Calculated properties

Crystal & Space group & Method & Result \\
\hline
Na2FeIO6 & P21/c & r2SCAN meta-GGA & distance to the next valence band of its spin 0.14 eV \\
Mg₂Ca₃Sb₄ & C2/m & r2SCAN+rVV10 & permittivity at 633 nm (ε1) 14; permittivity at 633 nm (ε2) 4.2 \\
TiTl₂I₂Br₄ & I4/mmm & r2SCAN+rVV10 & energy of formation -1.07 eV/atom \\
K₂TeO₃ & P-3 & r2SCAN meta-GGA & shear modulus 14.9 GPa; Young's modulus 37.9 GPa; Poisson ratio 0.27; density 3.49 g/cm³; hydrostatic bulk modulus 26.8 GPa; universal anisotropy index 0.36 \\